Simulation summary

With a mean-field microkinetic model on RPBE//rev-vdW-DF2 (worse than guessing on published processes), we obtain for the WBr5/H2 thermal ALD process for W on W(110) (doses: 10 Pa for 2 s then 100 Pa for 10 s, with 5 s purges) (remark: this model missed its lab check; depends on steps whose barriers are unknown; etching; that may be false, as this functional puts deposition too far uphill; etching may be this functional's error) a net growth per cycle (GPC) of W at 400 °C of -1.4 atoms/nm².